Relaxed structures from a DFT study of interstitial H in amorphous In-Ga oxide (In:Ga = 2:1)

They can include metastable forms and reference structures, such as a clean host or a free molecule. Learned potentials proposed many of the starting structures, and made any amorphous part.

A periodic cell (Ga24HIn48O108, charge +1), relaxed in r2SCAN:
181
Lattice="13.2038 0 0 0 13.2038 0 0 0 13.2038" pbc="T T T"
O 12.074 0.401 0.044
In 2.331 1.483 0.103
In 4.025 5.538 0.064
O 8.34 7.391 0.089
In 7.228 9.085 0.083
In 7.438 5.487 0.237
O 0.342 5.404 0.287
In 5.407 2.437 0.395
H 0.639 4.475 0.407
O 8.852 0.688 0.53
Ga 4.692 10.876 0.559
O 10.484 5.723 0.679
O 2.898 10.38 0.698
O 5.679 4.405 0.808
In 10.259 7.732 0.824
Ga 12.216 2.014 0.945
In 12.485 10.173 0.863
O 8.404 3.775 0.994
O 12.241 8.139 1.082
In 10.437 12.607 1.093
Ga 1.903 11.873 1.217
O 3.451 2.729 1.347
Ga 2.834 8.621 1.266
O 6.164 0.913 1.615
O 6.615 6.509 2.029
In 0.014 6.569 2.04
O 2.639 0.155 2.066
O 3.727 5.375 2.138
In 10.094 4.27 2.167
O 7.316 9.307 2.241
O 11.077 10.891 2.277
O 0.618 11.105 2.251
O 5.084 11.175 2.343
O 11.714 0.558 2.49
O 11.887 3.053 2.511
O 1.448 8.104 2.452
O 4.105 8.388 2.597
O 8.841 12.358 2.631
In 8.015 1.03 2.701
Ga 2.759 3.755 2.741
Ga 5.568 5.167 2.749
O 9.641 8.197 2.818
In 9.101 10.344 2.93
In 4.761 13.117 2.902
Ga 7.924 7.395 2.985
O 11.737 5.587 3.055
O 1.429 5.254 3.204
O 1.389 2.574 3.332
O 9.402 2.396 3.419
O 8.867 5.694 3.449
O 6.655 3.953 3.633
In 3.01 6.85 3.583
In 12.414 12.116 3.626
In 5.575 9.535 3.651
Ga 2.043 0.935 3.767
Ga 11.058 1.674 3.868
In 13.097 4.023 4.088
O 6.349 0.608 4.218
O 3.88 3.282 4.197
In 0.871 9.302 4.156
O 4.724 5.907 4.406
O 3.566 0.257 4.594
In 10.645 6.516 4.589
O 7.051 8.02 4.558
O 0.822 13.189 4.767
In 5.757 2.511 4.853
Ga 8.046 4.566 4.856
O 12.355 7.958 4.912
O 9.698 10.39 4.942
O 12.605 10.525 4.885
O 11.217 0.043 5.029
O 2.474 10.332 5.015
O 6.683 10.921 4.973
O 1.97 7.69 5.211
O 12.03 2.551 5.261
Ga 11.239 9.358 5.548
O 12.223 5.31 5.593
Ga 5.705 6.931 5.627
O 4.794 8.57 5.563
Ga 6.841 12.641 5.643
O 9.607 4.995 5.784
O 8.445 0.321 5.914
O 7.539 3.003 5.905
In 3.548 4.414 5.911
In 7.959 9.453 5.908
O 9.798 7.943 6.018
O 7.112 5.767 6.113
In 2.439 12.169 6.113
O 1.538 4.623 6.164
In 0.467 6.614 6.23
Ga 3.186 9.093 6.306
In 12.707 0.76 6.443
In 9.996 12.159 6.353
O 4.876 2.898 6.798
In 11.114 3.935 6.839
O 4.666 5.829 6.999
Ga 8.37 1.831 7.135
O 11.214 10.242 7.193
O 5.95 13.105 7.231
O 8.469 11.042 7.313
O 3.041 0.551 7.427
In 8.816 6.559 7.392
O 3.298 10.648 7.418
O 0.73 12.373 7.465
O 10.131 2.259 7.558
Ga 4.687 1.202 7.679
O 0.616 1.995 7.712
Ga 1.055 3.779 7.837
In 6.215 4.471 7.762
O 2.729 7.969 7.755
O 7.692 8.441 7.767
O 11.301 12.969 7.884
O 0 7.294 8.124
O 12.646 4.486 8.223
O 10.115 5.147 8.338
O 7.487 3.045 8.546
In 9.69 9.588 8.498
In 12.521 11.277 8.587
O 8.32 0.561 8.678
O 2.568 4.351 8.72
In 3.699 6.301 8.791
In 7.229 11.935 8.826
O 7.45 5.809 8.895
In 1.549 0.511 8.97
Ga 1.376 8.213 8.979
O 5.731 10.432 9.072
Ga 3.911 10.71 9.11
O 10.125 7.688 9.202
In 10.368 1.109 9.339
In 11.781 6.114 9.27
Ga 6.768 8.867 9.378
O 4.907 1.697 9.485
O 0.607 9.755 9.565
O 5.046 4.833 9.699
O 5.248 7.65 9.656
In 8.816 4.421 9.831
O 8.244 10.306 9.91
O 11.123 10.354 9.931
O 3.103 12.318 9.906
In 7.126 1.706 10.097
O 2.365 7.156 10.239
In 3.57 3.325 10.332
O 0.141 12.383 10.355
O 1.816 1.998 10.474
Ga 6.346 6.144 10.526
O 12.103 1.546 10.555
O 9.186 2.51 10.619
O 3.252 9.853 10.615
O 6.57 12.882 10.662
O 7.552 7.829 10.783
Ga 9.357 7.439 10.933
O 10.176 12.897 10.915
In 4.52 0.107 11.033
O 13.034 4.405 10.995
O 10.164 5.726 10.978
O 12.715 7.019 10.997
In 12.285 9.041 11.083
Ga 0.212 2.623 11.184
In 1.643 11.117 11.21
O 7.456 4.881 11.438
In 9.624 10.896 11.42
In 4.12 8.193 11.469
Ga 11.954 13.066 11.501
In 1.264 5.96 11.553
O 2.82 4.598 11.889
O 10.305 8.672 11.999
O 4.027 1.868 12.064
O 6.919 1.837 12.214
O 5.407 6.612 12.154
In 11.538 4.935 12.357
O 0.492 9.843 12.403
In 9.003 2.498 12.689
O 11.219 11.265 12.751
O 1.886 12.669 12.759
O 5.279 9.417 12.855
O 8.094 10.994 12.925
O 5.043 12.443 12.919
In 7.143 12.903 12.852
O 0.561 2.559 13.122
O 2.828 7.404 13.081
O 10.988 3.062 13.157

A periodic cell (Ga24HIn48O108, charge +1), relaxed in HSE06:
181
Lattice="13.2038 0 0 0 13.2038 0 0 0 13.2038" pbc="T T T"
O 12.02 0.417 0.031
In 2.319 1.483 0.109
In 4.014 5.559 0.075
O 8.339 7.409 0.099
In 7.245 9.112 0.135
O 0.391 5.435 0.243
In 7.377 5.531 0.202
In 5.379 2.44 0.401
H 0.679 4.514 0.381
O 8.823 0.695 0.512
Ga 4.706 10.892 0.577
O 10.646 5.761 0.703
O 2.916 10.396 0.732
O 5.668 4.404 0.809
In 10.267 7.74 0.802
In 12.474 10.198 0.849
Ga 12.185 2.03 0.91
O 8.447 3.884 0.938
O 12.233 8.179 1.105
In 10.417 12.62 1.089
Ga 1.907 11.887 1.21
O 3.413 2.758 1.323
Ga 2.842 8.64 1.304
O 6.117 0.976 1.678
O 6.628 6.512 2.043
In 13.196 6.566 1.991
O 2.638 0.167 2.067
In 10.102 4.313 2.146
O 3.738 5.383 2.146
O 0.588 11.155 2.201
O 7.311 9.338 2.265
O 11.054 10.911 2.252
O 5.082 11.189 2.364
O 11.698 0.549 2.489
O 11.857 3.059 2.475
O 1.438 8.089 2.465
O 8.809 12.342 2.596
In 7.987 0.996 2.699
Ga 2.752 3.748 2.747
O 4.088 8.407 2.651
Ga 5.57 5.176 2.753
O 9.627 8.214 2.773
In 9.114 10.344 2.936
In 4.75 13.12 2.931
Ga 7.939 7.393 2.998
O 11.764 5.594 3.077
O 1.425 5.221 3.178
O 9.38 2.36 3.37
O 1.398 2.562 3.372
O 8.9 5.702 3.465
In 2.995 6.834 3.576
In 12.405 12.105 3.612
O 6.662 3.986 3.653
In 5.584 9.541 3.662
Ga 2.019 0.907 3.775
Ga 11.026 1.651 3.854
In 13.076 3.997 4.046
O 3.911 3.279 4.181
In 0.85 9.228 4.209
O 6.33 0.606 4.251
O 4.711 5.911 4.416
O 3.527 0.202 4.597
In 10.678 6.484 4.625
O 7.054 8.024 4.561
O 12.559 10.469 4.802
O 0.799 13.166 4.773
In 5.789 2.526 4.851
Ga 8.055 4.581 4.869
O 9.673 10.374 4.95
O 11.21 0.019 5.026
O 12.35 7.925 4.982
O 6.663 10.919 5.008
O 2.406 10.295 5.085
O 12.002 2.531 5.233
O 1.968 7.634 5.212
O 12.258 5.253 5.589
Ga 5.703 6.93 5.629
O 4.807 8.573 5.583
Ga 11.219 9.34 5.556
Ga 6.83 12.64 5.669
O 9.621 4.993 5.795
O 8.438 0.31 5.94
O 7.562 3.002 5.897
In 3.579 4.42 5.877
In 7.944 9.46 5.917
O 9.796 7.925 6.012
O 7.113 5.771 6.119
In 2.434 12.153 6.135
O 1.597 4.63 6.219
In 0.485 6.562 6.238
Ga 3.207 9.096 6.336
In 12.702 0.756 6.43
In 9.994 12.155 6.355
O 4.886 2.896 6.787
In 11.117 3.921 6.843
O 4.667 5.814 7.01
Ga 8.369 1.832 7.143
O 11.216 10.249 7.186
O 8.479 11.04 7.322
O 5.952 13.11 7.256
O 3.049 0.539 7.435
In 8.813 6.562 7.393
O 3.338 10.656 7.433
O 0.728 12.373 7.476
O 10.124 2.267 7.578
Ga 4.688 1.207 7.688
O 0.622 1.992 7.692
In 6.207 4.475 7.774
O 2.742 7.971 7.766
O 7.697 8.445 7.763
Ga 1.062 3.776 7.855
O 11.302 12.97 7.872
O 0.024 7.269 8.112
O 12.641 4.482 8.215
O 10.111 5.149 8.337
O 7.471 3.044 8.543
In 9.701 9.593 8.493
In 12.519 11.283 8.592
O 8.313 0.568 8.691
O 2.515 4.385 8.814
In 3.7 6.301 8.8
In 7.245 11.935 8.835
O 7.452 5.801 8.882
In 1.555 0.513 8.957
Ga 1.379 8.202 8.977
O 5.752 10.436 9.098
Ga 3.932 10.716 9.13
In 11.776 6.123 9.234
O 10.132 7.689 9.176
In 10.357 1.103 9.34
Ga 6.78 8.865 9.378
O 4.897 1.712 9.494
O 0.612 9.746 9.55
O 5.041 4.838 9.693
O 5.249 7.654 9.677
In 8.812 4.423 9.827
O 8.268 10.305 9.903
O 11.14 10.332 9.923
O 3.122 12.321 9.922
In 7.119 1.718 10.097
O 2.372 7.16 10.245
In 3.564 3.328 10.343
O 0.141 12.374 10.358
O 12.091 1.524 10.542
O 1.808 1.992 10.453
Ga 6.346 6.15 10.515
O 9.16 2.516 10.627
O 3.264 9.861 10.634
O 6.563 12.9 10.651
O 7.571 7.813 10.754
O 12.727 7.005 10.945
Ga 9.37 7.441 10.905
O 10.176 12.87 10.88
In 4.521 0.118 11.047
O 13.029 4.372 10.99
O 10.158 5.726 10.971
In 12.308 9.024 11.067
Ga 0.203 2.591 11.173
In 1.644 11.118 11.203
O 7.453 4.893 11.421
In 9.643 10.877 11.409
In 1.26 5.902 11.468
In 4.143 8.21 11.497
Ga 11.937 13.049 11.495
O 2.841 4.612 11.891
O 10.327 8.656 11.979
O 4.011 1.862 12.073
O 6.896 1.842 12.219
O 5.42 6.604 12.164
In 11.535 4.925 12.322
O 0.473 9.867 12.385
In 8.971 2.522 12.696
O 11.207 11.282 12.746
O 1.907 12.675 12.753
In 7.164 12.896 12.798
O 5.308 9.435 12.877
O 8.104 10.994 12.894
O 5.086 12.445 12.92
O 0.547 2.529 13.101
O 10.968 3.07 13.114
O 2.893 7.445 13.114

A periodic cell (Ga24HIn48O108, charge +1), relaxed in r2SCAN:
181
Lattice="13.2038 0 0 0 13.2038 0 0 0 13.2038" pbc="T T T"
O 11.021 3.011 0.006
O 12.139 0.429 0.076
In 2.366 1.39 0.106
In 7.275 9.092 0.088
O 0.088 5.615 0.156
In 4.132 5.628 0.156
In 5.438 2.473 0.336
O 8.385 7.439 0.257
O 8.876 0.635 0.447
In 7.666 5.4 0.364
O 9.948 5.461 0.505
Ga 4.701 10.845 0.553
O 2.913 10.339 0.721
O 5.759 4.427 0.792
In 12.422 10.167 0.866
Ga 12.325 2.059 0.985
In 10.306 7.446 1.103
O 12.198 8.158 1.076
In 10.483 12.664 1.106
O 3.449 2.794 1.226
O 8.318 3.417 1.173
Ga 1.905 11.828 1.191
Ga 2.82 8.607 1.328
O 6.163 0.929 1.559
O 2.688 0.118 2.024
In 0.065 6.522 1.981
O 6.605 6.502 2.034
In 10.075 4.191 2.228
O 3.773 5.358 2.182
O 0.586 11.129 2.207
O 7.292 9.349 2.276
O 11.038 10.945 2.276
O 5.077 11.151 2.34
O 11.788 0.636 2.515
In 8.052 1.218 2.549
O 11.987 3.185 2.531
O 1.439 8.072 2.505
O 4.096 8.349 2.646
Ga 2.804 3.716 2.7
O 11.4 5.979 2.65
O 8.867 12.5 2.666
Ga 5.598 5.165 2.795
In 9.048 10.448 2.937
In 4.836 13.1 2.885
Ga 7.853 7.472 2.989
O 9.584 8.239 2.96
O 1.433 5.19 3.134
O 1.471 2.465 3.254
O 8.796 5.68 3.446
O 9.478 2.426 3.507
In 2.997 6.814 3.639
In 12.438 12.103 3.612
Ga 2.098 0.833 3.747
O 6.674 3.947 3.656
In 5.53 9.542 3.695
Ga 11.079 1.628 3.939
In 0.092 3.839 4.14
O 6.391 0.639 4.182
O 3.904 3.241 4.175
In 0.804 9.179 4.25
O 4.724 5.874 4.455
In 10.575 6.589 4.49
O 3.602 0.139 4.575
O 6.981 8.03 4.586
O 12.559 10.49 4.847
O 0.85 13.15 4.767
In 5.795 2.506 4.866
Ga 8.039 4.615 4.894
O 9.663 10.43 4.944
O 11.238 0.005 5.029
O 12.291 7.929 4.954
O 6.676 10.933 4.966
O 2.388 10.231 5.093
O 12.186 5.238 5.247
O 12.093 2.484 5.304
O 1.911 7.546 5.277
O 4.721 8.538 5.613
Ga 11.188 9.362 5.554
Ga 6.87 12.665 5.605
Ga 5.682 6.934 5.676
O 9.608 5.1 5.807
O 8.462 0.341 5.933
O 7.57 3.039 5.928
In 3.571 4.383 5.912
In 7.946 9.453 5.916
O 1.526 4.442 6.025
O 9.753 7.987 6.029
In 2.446 12.117 6.122
O 7.104 5.786 6.164
In 0.34 6.464 6.229
Ga 3.119 9.031 6.4
In 9.991 12.156 6.361
In 12.722 0.712 6.465
In 11.11 3.959 6.745
O 4.901 2.887 6.797
O 4.658 5.806 7.035
Ga 8.398 1.85 7.143
O 11.192 10.272 7.184
O 5.958 13.101 7.198
O 8.453 11.046 7.317
O 3.011 0.577 7.388
In 8.84 6.587 7.437
O 3.328 10.636 7.426
O 10.166 2.283 7.539
O 0.739 12.358 7.465
Ga 4.681 1.172 7.64
O 0.533 1.988 7.794
Ga 1.078 3.729 7.779
In 6.233 4.479 7.792
O 7.665 8.447 7.785
O 12.753 4.709 7.913
O 2.656 7.967 7.88
O 11.309 12.97 7.887
O 13.085 7.4 7.989
O 10.162 5.111 8.346
In 9.678 9.602 8.498
O 7.517 3.065 8.565
O 2.603 4.324 8.625
In 12.529 11.263 8.584
O 8.342 0.571 8.678
In 3.713 6.331 8.816
In 7.223 11.94 8.811
In 1.548 0.498 8.98
O 7.472 5.802 8.951
Ga 1.212 8.107 9.093
O 5.731 10.44 9.104
Ga 3.909 10.691 9.122
In 11.804 6.132 9.239
O 10.071 7.678 9.162
In 10.4 1.122 9.331
O 4.922 1.665 9.443
Ga 6.786 8.88 9.414
O 0.63 9.797 9.57
O 5.287 7.652 9.661
O 5.037 4.817 9.76
In 8.876 4.453 9.875
O 8.239 10.316 9.92
O 11.101 10.392 9.911
O 3.101 12.324 9.882
In 7.15 1.702 10.081
In 3.607 3.268 10.226
O 2.419 7.083 10.326
O 1.829 2.061 10.42
O 0.145 12.418 10.352
O 12.109 1.583 10.57
O 9.228 2.536 10.619
Ga 6.401 6.163 10.582
O 12.97 7.269 10.622
O 6.578 12.88 10.648
O 3.277 9.882 10.66
O 7.584 7.84 10.85
O 13.026 4.478 10.913
O 10.191 12.933 10.921
In 4.53 0.08 11.017
O 10.325 5.79 10.965
Ga 9.408 7.469 10.952
Ga 0.22 2.684 11.15
In 12.245 9.132 11.128
In 1.622 11.098 11.182
In 9.625 10.921 11.429
O 7.556 4.937 11.517
In 4.115 8.205 11.467
Ga 11.968 13.097 11.526
In 1.174 6.117 11.695
O 4.032 1.867 12.015
O 2.772 4.565 12.031
O 10.327 8.691 11.999
O 5.361 6.627 12.108
O 6.936 1.838 12.176
In 11.54 4.881 12.444
O 0.498 9.851 12.434
H 2.275 3.951 12.607
In 9.045 2.458 12.675
O 11.249 11.317 12.724
O 1.927 12.618 12.731
In 7.134 12.892 12.831
O 5.309 9.386 12.87
O 8.101 11.006 12.935
O 5.041 12.416 12.904
O 0.646 2.535 13.049
O 2.823 7.379 13.14

A periodic cell (Ga24HIn48O108, charge +1), relaxed in HSE06:
181
Lattice="13.2038 0 0 0 13.2038 0 0 0 13.2038" pbc="T T T"
O 12.079 0.448 0.062
In 2.357 1.401 0.108
O 0.086 5.663 0.119
In 7.286 9.119 0.131
In 4.14 5.659 0.163
In 5.425 2.487 0.347
O 8.394 7.471 0.285
In 7.667 5.432 0.351
O 8.844 0.646 0.459
O 9.99 5.5 0.509
Ga 4.718 10.869 0.571
O 5.749 4.439 0.787
In 12.411 10.179 0.845
O 2.932 10.364 0.756
Ga 12.286 2.079 0.931
O 8.332 3.5 1.122
In 10.314 7.451 1.133
O 12.186 8.181 1.098
In 10.463 12.666 1.104
O 3.413 2.824 1.21
Ga 1.904 11.848 1.178
Ga 2.837 8.63 1.355
O 6.117 0.999 1.631
O 2.676 0.135 2.023
In 0.073 6.534 1.952
O 6.624 6.499 2.045
O 0.553 11.177 2.149
In 10.059 4.204 2.211
O 3.776 5.372 2.185
O 7.309 9.362 2.302
O 11.02 10.944 2.252
O 5.093 11.17 2.36
O 11.762 0.611 2.519
O 11.96 3.19 2.462
O 1.443 8.072 2.513
In 8.019 1.143 2.572
O 8.845 12.46 2.645
Ga 2.795 3.719 2.707
O 11.435 5.975 2.676
O 4.093 8.375 2.687
Ga 5.599 5.169 2.792
In 4.815 13.107 2.91
Ga 7.862 7.466 3.007
O 9.586 8.227 2.974
In 9.074 10.429 2.954
O 1.42 5.17 3.112
O 1.474 2.468 3.299
O 9.456 2.375 3.441
O 8.822 5.668 3.456
In 2.999 6.811 3.631
In 12.43 12.084 3.597
O 6.672 3.974 3.675
In 5.55 9.549 3.707
Ga 2.066 0.816 3.751
Ga 11.031 1.571 3.939
In 0.034 3.825 4.073
O 6.363 0.625 4.222
O 3.928 3.25 4.162
In 0.798 9.12 4.299
O 4.716 5.882 4.46
In 10.596 6.566 4.507
O 3.559 0.103 4.572
O 6.981 8.028 4.593
O 12.527 10.433 4.768
O 0.824 13.129 4.767
In 5.817 2.518 4.864
Ga 8.042 4.624 4.907
O 12.288 7.896 5.011
O 9.649 10.418 4.958
O 6.663 10.921 5.006
O 11.232 13.174 5.033
O 2.337 10.206 5.163
O 12.053 2.464 5.263
O 12.204 5.197 5.256
O 1.91 7.502 5.262
O 4.734 8.54 5.631
Ga 11.177 9.343 5.56
Ga 6.86 12.655 5.635
Ga 5.678 6.929 5.68
O 9.619 5.1 5.812
O 7.596 3.023 5.905
In 3.589 4.388 5.886
In 7.944 9.449 5.928
O 8.459 0.323 5.951
O 9.744 7.977 6.025
O 1.562 4.465 6.068
In 2.444 12.108 6.14
O 7.1 5.782 6.175
In 0.367 6.417 6.217
Ga 3.154 9.049 6.435
In 9.991 12.146 6.371
In 12.721 0.711 6.451
In 11.102 3.945 6.747
O 4.907 2.885 6.784
O 4.653 5.79 7.044
Ga 8.394 1.847 7.147
O 11.203 10.273 7.178
O 5.965 13.105 7.225
O 8.464 11.04 7.328
O 3.03 0.554 7.401
In 8.838 6.587 7.439
O 3.366 10.653 7.444
O 0.74 12.36 7.47
O 10.156 2.285 7.552
Ga 4.688 1.178 7.65
O 0.568 1.975 7.751
Ga 1.085 3.728 7.789
In 6.219 4.487 7.814
O 7.67 8.447 7.784
O 12.725 4.649 7.933
O 2.676 7.967 7.883
O 11.312 12.973 7.875
O 13.132 7.33 7.984
O 10.149 5.113 8.343
In 9.694 9.606 8.494
O 7.494 3.059 8.552
In 12.534 11.272 8.583
O 8.337 0.575 8.687
O 2.569 4.346 8.693
In 3.718 6.331 8.827
In 7.24 11.938 8.821
O 7.474 5.793 8.947
In 1.559 0.5 8.967
O 10.085 7.682 9.133
Ga 1.224 8.096 9.08
O 5.752 10.444 9.127
Ga 3.934 10.707 9.144
In 11.802 6.122 9.211
In 10.389 1.116 9.328
Ga 6.799 8.877 9.412
O 4.913 1.682 9.453
O 0.634 9.783 9.55
O 5.29 7.658 9.673
O 5.033 4.821 9.759
In 8.873 4.457 9.874
O 8.264 10.318 9.912
O 11.122 10.387 9.896
O 3.12 12.332 9.902
In 7.143 1.713 10.077
In 3.599 3.274 10.229
O 2.421 7.089 10.331
O 1.824 2.057 10.402
O 0.149 12.412 10.35
O 12.106 1.568 10.546
O 9.194 2.539 10.619
Ga 6.408 6.18 10.582
O 12.961 7.251 10.599
O 6.566 12.897 10.633
O 3.285 9.891 10.672
O 7.608 7.831 10.823
O 13.028 4.46 10.916
O 10.328 5.792 10.945
Ga 9.429 7.474 10.921
O 10.188 12.915 10.897
In 4.529 0.102 11.034
Ga 0.213 2.667 11.136
In 12.264 9.117 11.097
In 1.623 11.103 11.173
In 9.648 10.899 11.419
O 7.565 4.964 11.514
In 4.128 8.223 11.485
Ga 11.953 13.091 11.516
In 1.164 6.072 11.637
O 4.022 1.875 12.027
O 2.79 4.584 12.044
O 10.345 8.7 11.955
O 5.365 6.641 12.106
O 6.915 1.833 12.178
In 11.54 4.905 12.429
O 0.477 9.876 12.408
H 2.327 3.965 12.632
In 9.023 2.467 12.676
O 11.235 11.334 12.726
O 1.949 12.63 12.72
In 7.158 12.886 12.773
O 5.331 9.411 12.891
O 8.107 11.007 12.901
O 5.082 12.43 12.911
O 0.631 2.509 13.028
O 11.006 3.028 13.133
O 2.875 7.42 13.164

A periodic cell (Ga24HIn48O108, charge +1), relaxed in r2SCAN:
181
Lattice="13.2038 0 0 0 13.2038 0 0 0 13.2038" pbc="T T T"
O 11.883 0.492 0.004
O 11.058 3.152 0.037
In 4.11 5.524 0.019
In 7.204 9.083 0.148
O 0.191 5.624 0.212
In 2.464 1.417 0.27
In 7.697 5.427 0.273
In 5.522 2.459 0.425
O 8.86 0.642 0.539
Ga 4.677 10.892 0.574
O 10.128 5.678 0.681
O 2.895 10.352 0.687
O 5.781 4.446 0.754
In 12.46 10.12 0.829
In 10.23 7.72 0.894
Ga 12.274 2.014 0.977
O 8.402 3.574 1.052
In 10.441 12.606 1.129
O 12.178 8.138 1.243
Ga 1.87 11.812 1.213
Ga 2.854 8.61 1.281
O 6.225 0.861 1.592
O 3.657 2.557 1.589
O 6.752 6.511 1.939
In 0.059 6.517 2.045
O 2.603 0.077 2.087
O 3.751 5.311 2.088
In 10.109 4.184 2.204
O 11.043 10.866 2.233
O 0.592 11.03 2.24
O 7.301 9.335 2.267
O 1.484 8.064 2.445
O 5.057 11.188 2.359
O 11.794 0.518 2.506
O 11.931 3.003 2.569
O 4.139 8.372 2.577
In 8.032 1.074 2.706
Ga 5.651 5.198 2.678
O 8.884 12.405 2.721
Ga 2.828 3.744 2.825
O 9.611 8.203 2.859
In 9.075 10.369 2.949
In 4.776 13.153 2.886
O 11.719 5.548 3.026
Ga 7.934 7.378 3.052
O 1.426 2.558 3.32
O 1.459 5.247 3.268
O 9.45 2.379 3.473
O 8.856 5.666 3.477
O 6.659 3.915 3.593
In 3.067 6.796 3.586
In 12.413 12.061 3.629
In 5.561 9.543 3.669
Ga 2.032 0.908 3.767
Ga 11.11 1.638 3.885
In 13.134 3.995 4.141
In 0.879 9.266 4.122
O 6.336 0.66 4.228
O 4.894 6.032 4.225
O 3.82 3.414 4.398
O 3.577 0.279 4.581
In 10.643 6.468 4.586
O 7.068 8.041 4.583
O 0.83 13.151 4.771
In 5.689 2.557 4.863
Ga 8.031 4.534 4.856
O 12.371 7.919 4.883
O 12.609 10.475 4.877
O 11.228 0.009 5.03
O 2.48 10.31 4.991
O 9.707 10.374 4.953
O 6.688 10.942 4.968
O 1.999 7.668 5.189
O 12.055 2.523 5.301
O 12.178 5.292 5.633
Ga 5.698 6.909 5.606
O 4.811 8.569 5.587
Ga 11.244 9.312 5.551
Ga 6.828 12.667 5.634
O 9.587 4.944 5.796
O 8.437 0.329 5.929
O 7.483 3.014 5.937
In 7.957 9.474 5.914
O 9.828 7.905 6.013
O 7.107 5.763 6.112
In 2.448 12.146 6.089
O 1.359 4.525 6.185
In 0.472 6.604 6.166
In 3.367 4.175 6.287
Ga 3.185 9.078 6.293
In 9.983 12.149 6.344
In 12.704 0.722 6.451
O 4.91 2.816 6.878
In 11.096 3.922 6.879
O 4.625 5.758 6.929
Ga 8.351 1.834 7.148
O 11.227 10.193 7.197
O 8.481 11.037 7.331
O 5.952 13.053 7.253
O 3.05 0.535 7.396
In 8.782 6.542 7.356
O 3.289 10.634 7.409
O 0.736 12.334 7.454
O 10.116 2.245 7.573
Ga 4.703 1.137 7.734
O 0.583 1.941 7.747
In 6.231 4.444 7.744
O 2.724 7.946 7.731
O 7.735 8.438 7.757
Ga 0.937 3.732 7.913
O 11.293 12.936 7.878
O 0.009 7.245 8.069
O 10.09 5.191 8.334
O 12.558 4.386 8.448
O 2.631 4.23 8.532
In 9.694 9.578 8.51
O 7.503 3.042 8.579
In 12.525 11.249 8.576
O 8.305 0.557 8.687
In 3.758 6.341 8.764
In 7.23 11.931 8.843
In 1.58 0.45 8.942
O 7.441 5.78 8.884
Ga 1.365 8.165 8.956
O 5.734 10.427 9.054
Ga 3.918 10.721 9.096
In 11.742 6.187 9.237
In 10.356 1.067 9.336
O 10.17 7.727 9.309
Ga 6.79 8.872 9.354
O 4.899 1.689 9.527
O 0.597 9.711 9.536
O 5.268 7.672 9.597
O 5.031 4.841 9.691
In 8.845 4.426 9.852
O 8.234 10.292 9.919
O 11.112 10.381 9.933
O 3.123 12.317 9.903
In 7.139 1.698 10.121
O 2.4 7.158 10.211
In 3.546 3.357 10.349
O 1.872 1.944 10.415
O 0.135 12.328 10.375
O 12.087 1.436 10.549
Ga 6.385 6.159 10.523
O 9.235 2.511 10.625
O 3.251 9.862 10.601
O 7.566 7.8 10.709
O 6.549 12.872 10.68
O 12.777 6.999 10.917
O 10.098 12.867 10.912
O 10.241 5.726 11.013
Ga 9.352 7.442 11.04
In 12.269 9.017 11.024
In 4.498 0.143 11.064
Ga 0.266 2.322 11.238
In 1.636 11.083 11.227
O 0.057 4.184 11.326
In 4.173 8.234 11.426
In 9.608 10.864 11.443
O 7.512 4.919 11.454
Ga 11.885 12.941 11.525
In 1.362 6.297 11.809
O 2.8 4.678 11.876
O 10.373 8.691 12.048
O 4.045 1.92 12.132
O 5.396 6.66 12.09
O 6.974 1.827 12.216
H 0.535 4.179 12.187
O 0.497 9.74 12.388
In 11.563 5.06 12.492
In 9.133 2.415 12.69
O 11.29 11.301 12.696
O 1.882 12.632 12.77
O 5.282 9.448 12.852
O 5.015 12.466 12.94
In 7.14 12.892 12.858
O 8.107 10.984 12.966
O 0.647 2.313 13.137
O 2.857 7.419 13.062
O 8.378 7.452 13.132
